{"formula": "gaseous Sn(OtBu)4", "case": "name: tetrakis(tert-butoxo)tin", "xc": "ωB97M-V//ωB97X-D3(BJ)", "change in the cation's energy on relaxing from the neutral's geometry (the cation is rearranged) [eV]": -1.07}
{"formula": "gaseous ReCl", "case": "name: rhenium monochloride", "xc": "ωB97M-V//ωB97X-D3(BJ)", "remark": "a ground state's spin is unsure", "change in the cation's energy on relaxing from the neutral's geometry [eV]": -0.01, "change in the anion's energy on relaxing from the neutral's geometry [eV]": -0.30}
{"formula": "gaseous SeO(OH)", "case": "name: hydroxooxoselenium", "xc": "ωB97M-V//ωB97X-D3(BJ)", "change in the cation's energy on relaxing from the neutral's geometry [eV]": -0.25, "change in the anion's energy on relaxing from the neutral's geometry [eV]": -0.32}
{"formula": "gaseous c-C4H6F2", "case": "name: 1,1-difluorocyclobutane", "xc": "ωB97M-V//ωB97X-D3(BJ)", "change in the cation's energy on relaxing from the neutral's geometry [eV]": -1.12}
{"formula": "gaseous WOF4(AsH3)", "case": "name: (arsine)tetrafluorooxotungsten", "xc": "ωB97M-V//ωB97X-D3(BJ)", "change in the cation's energy on relaxing from the neutral's geometry [eV]": -1.57, "change in the anion's energy on relaxing from the neutral's geometry [eV]": -0.63}
{"formula": "gaseous Re(OH)2", "case": "name: dihydroxorhenium", "xc": "ωB97M-V//ωB97X-D3(BJ)", "remark": "a ground state's spin is unsure", "change in the cation's energy on relaxing from the neutral's geometry [eV]": -0.41, "change in the anion's energy on relaxing from the neutral's geometry [eV]": -0.55}
{"formula": "gaseous SbCl2I", "case": "name: dichloroiodoantimony", "xc": "ωB97M-V//ωB97X-D3(BJ)", "change in the cation's energy on relaxing from the neutral's geometry [eV]": -0.26, "change in the anion's energy on relaxing from the neutral's geometry [eV]": -1.46}
{"formula": "gaseous CHBr2", "case": "name: dibromomethyl radical", "xc": "ωB97M-V//ωB97X-D3(BJ)", "change in the cation's energy on relaxing from the neutral's geometry [eV]": -0.30, "change in the anion's energy on relaxing from the neutral's geometry [eV]": -1.02}
{"formula": "gaseous CuHF", "case": "name: fluorohydridocopper", "xc": "ωB97M-V//ωB97X-D3(BJ)", "change in the cation's energy on relaxing from the neutral's geometry (the cation is rearranged) [eV]": -5.13, "change in the anion's energy on relaxing from the neutral's geometry [eV]": -0.03}
{"formula": "gaseous GeCl3I", "case": "name: trichloroiodogermane", "xc": "ωB97M-V//ωB97X-D3(BJ)", "change in the cation's energy on relaxing from the neutral's geometry [eV]": -0.42, "change in the anion's energy on relaxing from the neutral's geometry [eV]": -1.18}
{"formula": "gaseous RhOCl2", "case": "name: dichlorooxorhodium", "xc": "ωB97M-V//ωB97X-D3(BJ)", "remark": "a ground state's spin is unsure", "change in the cation's energy on relaxing from the neutral's geometry [eV]": -0.09}
{"formula": "gaseous N2H2", "case": "name: diazene", "xc": "ωB97M-V//ωB97X-D3(BJ)", "change in the cation's energy on relaxing from the neutral's geometry [eV]": -0.66}
{"formula": "gaseous AsH2(OEt)", "case": "name: ethoxyarsine", "xc": "ωB97M-V//ωB97X-D3(BJ)", "change in the cation's energy on relaxing from the neutral's geometry [eV]": -1.09}
{"formula": "gaseous SnMe2(iPr)", "case": "name: isopropyldimethyltin", "xc": "ωB97M-V//ωB97X-D3(BJ)", "change in the cation's energy on relaxing from the neutral's geometry [eV]": -0.86, "change in the anion's energy on relaxing from the neutral's geometry [eV]": -0.58}
{"formula": "gaseous V(NEtMe)2", "case": "name: bis(ethylmethylamido)vanadium", "xc": "ωB97M-V//ωB97X-D3(BJ)", "change in the cation's energy on relaxing from the neutral's geometry [eV]": -0.78}
{"formula": "gaseous TaCl5(OH2)", "case": "name: aquapentachlorotantalum", "xc": "ωB97M-V//ωB97X-D3(BJ)", "change in the cation's energy on relaxing from the neutral's geometry [eV]": -0.96, "change in the anion's energy on relaxing from the neutral's geometry [eV]": -0.37}
{"formula": "gaseous MoCp(OMe)", "case": "name: (cyclopentadienyl)(methoxo)molybdenum", "xc": "ωB97M-V//ωB97X-D3(BJ)", "change in the cation's energy on relaxing from the neutral's geometry [eV]": -0.24, "change in the anion's energy on relaxing from the neutral's geometry [eV]": -0.02}
{"formula": "gaseous Zr(SMe)4", "case": "name: tetrakis(methanethiolato)zirconium", "xc": "ωB97M-V//ωB97X-D3(BJ)", "change in the cation's energy on relaxing from the neutral's geometry [eV]": -0.71, "change in the anion's energy on relaxing from the neutral's geometry [eV]": -0.50}
{"formula": "gaseous MnMe(CO)3", "case": "name: tricarbonyl(methyl)manganese", "xc": "ωB97M-V//ωB97X-D3(BJ)", "remark": "a ground state's spin is unsure", "change in the cation's energy on relaxing from the neutral's geometry [eV]": -1.79, "change in the anion's energy on relaxing from the neutral's geometry [eV]": -0.32}
{"formula": "gaseous PdH", "case": "name: palladium monohydride", "xc": "ωB97M-V//ωB97X-D3(BJ)", "change in the cation's energy on relaxing from the neutral's geometry [eV]": -0.07, "change in the anion's energy on relaxing from the neutral's geometry [eV]": 0.00}
{"formula": "gaseous W(CO)4", "case": "name: tetracarbonyltungsten", "xc": "ωB97M-V//ωB97X-D3(BJ)", "change in the cation's energy on relaxing from the neutral's geometry [eV]": -0.23, "change in the anion's energy on relaxing from the neutral's geometry [eV]": -0.12}
{"formula": "gaseous Ca(O2CH)2", "case": "name: bis(formato)calcium", "xc": "ωB97M-V//ωB97X-D3(BJ)", "change in the cation's energy on relaxing from the neutral's geometry (the cation is rearranged) [eV]": -1.12}
{"formula": "gaseous MnCl2", "case": "name: manganese dichloride", "xc": "ωB97M-V//ωB97X-D3(BJ)", "remark": "spin-contaminated", "change in the cation's energy on relaxing from the neutral's geometry [eV]": -0.33}
{"formula": "gaseous SnPhCl3", "case": "name: trichloro(phenyl)tin", "xc": "ωB97M-V//ωB97X-D3(BJ)", "change in the cation's energy on relaxing from the neutral's geometry [eV]": -0.26, "change in the anion's energy on relaxing from the neutral's geometry [eV]": -1.55}
{"formula": "gaseous ZrClBr3", "case": "name: tribromochlorozirconium", "xc": "ωB97M-V//ωB97X-D3(BJ)", "change in the cation's energy on relaxing from the neutral's geometry [eV]": -0.58, "change in the anion's energy on relaxing from the neutral's geometry [eV]": -0.48}
{"formula": "gaseous BMe2(OiPr)", "case": "name: isopropoxydimethylborane", "xc": "ωB97M-V//ωB97X-D3(BJ)", "change in the cation's energy on relaxing from the neutral's geometry [eV]": -0.70}
{"formula": "gaseous Ti(NH2)4", "case": "name: tetraamidotitanium", "xc": "ωB97M-V//ωB97X-D3(BJ)", "change in the cation's energy on relaxing from the neutral's geometry [eV]": -0.89}
{"formula": "gaseous CrO2Cl", "case": "name: chlorodioxochromium", "xc": "ωB97M-V//ωB97X-D3(BJ)", "change in the cation's energy on relaxing from the neutral's geometry [eV]": -0.40, "change in the anion's energy on relaxing from the neutral's geometry [eV]": -0.41}
{"formula": "gaseous FeF(CO)4", "case": "name: tetracarbonylfluoroiron", "xc": "ωB97M-V//ωB97X-D3(BJ)", "remark": "a ground state's spin is unsure", "change in the cation's energy on relaxing from the neutral's geometry [eV]": -0.59}
{"formula": "gaseous RuHCl2", "case": "name: dichlorohydridoruthenium", "xc": "ωB97M-V//ωB97X-D3(BJ)", "change in the cation's energy on relaxing from the neutral's geometry [eV]": -0.42, "change in the anion's energy on relaxing from the neutral's geometry [eV]": -0.18}
{"formula": "gaseous NI", "case": "name: nitrogen monoiodide", "xc": "ωB97M-V//ωB97X-D3(BJ)", "remark": "spin-contaminated", "change in the cation's energy on relaxing from the neutral's geometry [eV]": -0.09}
{"formula": "gaseous GeBr2I", "case": "name: dibromoiodogermyl radical", "xc": "ωB97M-V//ωB97X-D3(BJ)", "change in the cation's energy on relaxing from the neutral's geometry [eV]": -0.94, "change in the anion's energy on relaxing from the neutral's geometry [eV]": -0.82}